DFT results

MoCr3Al2C2 [P3m1], +1% biaxial strain in the (10-10) plane, other dimensions held by r2SCAN → calculated Eg 0.00 eV
NiCo₄ [Immm], under biaxial strain of +1.6% in the (100) plane by r2SCAN → unit-cell parameter a 2.442 Å, b-axis length 3.566 Å, c lattice constant 12.58 Å, density 8.927 g/cm^3, mean nearest-neighbor separation 2.442 Å, shortest center-to-vertex distance in the Co coordination polyhedron 2.442 Å
HgCd₄Se₂Te₃ [R3m], uniaxially strained by +1.2% along [11-20] by MACE-MPA-0 (machine-learned potential) → strain energy 0.543 meV/atom, axial stress under uniaxial loading (tensile positive) 0.423 GPa
HfGeSi₂O₈ [I-4m2] by LDA → calculated Eg (direct) 1.488 eV